DFT results

Task: estimate the DFT-HSE06 result for tetragonal La2Au3ZnGa4 [P-4m2].
Answer: density of states within about 0.4 eV of the Fermi level 0.379 states/eV per atom

Task: estimate the HISS result for Cl on the Te site (site 1 of 2) in triclinic Sn2S3Te [P1] (1 in 4).
Answer: density of states within about 0.4 eV of the Fermi level 0.163 states/eV per atom

Task: estimate the DFT-r2SCAN result for In on the Sc site (8-fold site) in hexagonal Sc5Sb3S [P6_3/mcm] (3.33% In).
Answer: density of states within about 0.4 eV of the Fermi level 0.665 states/eV per atom

Task: estimate the DFT-PBEsol result for P on the S site in monoclinic La6SbTe3S2 [C2/m] (1 in 6).
Answer: density of states within about 0.4 eV of the Fermi level 0.527 states/eV per atom

Task: estimate the DFT-HSE06 result for monoclinic Nb2TiC3 [C2/m].
Answer: density of states within about 0.4 eV of the Fermi level 0.264 states/eV per atom

Q: What does DFT-HSE06 give for tetragonal Cu2NiIn [P4/nmm]?
A: The density of states within about 0.4 eV of the Fermi level is 0.308 states/eV per atom.

Task: estimate the BEEF-vdW result for neutral N at an interstitial site in rhombohedral Pd2AgB [R3m] (28-atom cell).
Answer: density of states within about 0.4 eV of the Fermi level 0.251 states/eV per atom

Task: estimate the rev-vdW-DF2 result for cubic TiPtCu4 [F-43m].
Answer: density of states within about 0.4 eV of the Fermi level 0.494 states/eV per atom

Task: estimate the r2SCAN+SOC result for tetragonal SrYGa [P4/nmm].
Answer: density of states within about 0.4 eV of the Fermi level 0.463 states/eV per atom

Task: estimate the DFT (LDA) result for a neutral Zn-on-Sc antisite in rhombohedral Ca3Sc3ZnS8 [R-3m] (60-atom cell) (remark: doubtful).
Answer: density of states within about 0.4 eV of the Fermi level 0.228 states/eV per atom

Q: What does DFT-HSE06 give for a neutral Ni-on-Pd antisite in trigonal PdNi2InSb [P3m1] (30-atom cell)?
A: The density of states within about 0.4 eV of the Fermi level is 0.380 states/eV per atom.

Q: What does r2SCAN+SOC give for monoclinic Zn12In [C2/m]?
A: The density of states within about 0.4 eV of the Fermi level is 0.316 states/eV per atom.

Task: estimate the optB88-vdW result for Mo on the Ru site in B2 VRu (1 in 16).
Answer: density of states within about 0.4 eV of the Fermi level 1.436 states/eV per atom

Task: estimate the BEEF-vdW result for orthorhombic Pd6NiIn5 [Immm].
Answer: density of states within about 0.4 eV of the Fermi level 0.519 states/eV per atom

Task: estimate the DFT-r2SCAN result for a neutral Sb-on-P antisite in Ti4C2SbP [P-6m2] (32-atom cell).
Answer: density of states within about 0.4 eV of the Fermi level 0.496 states/eV per atom

Task: estimate the DFT-HSE06 result for a neutral Pd vacancy (site 4 of 5) in tetragonal ScPd14Zn [P4/mmm] (32-atom cell).
Answer: density of states within about 0.4 eV of the Fermi level 0.665 states/eV per atom